formula  space group  system  method  remark  result
ordered Ga0.5Al0.5N  Cm, monoclinic  -  DFT (LDA)  -  volume per atom 10.6 Å3/atom
Sn2SrCaNb4O12  I4/mmm  -  DFT (LDA)  -  volume per atom 12.7 Å3/atom
Sc2InAlN4  P2/m  -  MACE-MPA-0+D3(BJ) (machine-learned potential)  without LO-TO splitting  highest-frequency Γ mode without LO–TO splitting 638 1/cm
Zn2SbI  P-6m2, hexagonal  at 0.5 GPa  rVV10  -  DOS at EF 0.362 states/eV per atom; mean Fermi velocity ⟨vF⟩ 6.283 10⁵ m/s
Mg4HfTiS8  P2221  -  MS2  -  hole effective mass (harmonic mean over directions) 0.755 m_e
Cd2Ti2P3Cl3  C2/m, monoclinic  -  PBE+D3(BJ)  -  volume per atom 20.4 Å3/atom
Ni2Si  P-62m  at 5 GPa  DFT-PBE  -  electronic density of states near the Fermi level (within about 0.2 eV) 0.391 states/eV per atom
BaVSe3  P63/mmc, hexagonal  spin polarisation off  revTPSS  doubtful: it includes the strain energy of another functional's geometry  energy relative to the ferromagnetically initialized configuration 133.9 meV per V atom
ordered Ba0.5Ca0.5F2  R-3m, rhombohedral  +1.5% (11-20) biaxial strain  HSE06@PBE  -  theoretical electronic band gap 8.58 eV
β-bismuth monoiodide  -  uniaxially strained by +2% along [100]  PET-OMat-S+D3(BJ) (machine-learned potential)  -  E_strain 0.632 meV per atom; uniaxial stress (tension positive) 0.248 GPa
ordered MoS1.5Te0.5  P3m1, trigonal  uniaxially strained by +1% along [11-20]  GLLB-SC  -  theoretical electronic band gap 0.19 eV
Sr2TiN2Br2  I4/mmm, tetragonal  at 5 GPa  DFT-PBEsol  -  volumetric change -8.660 %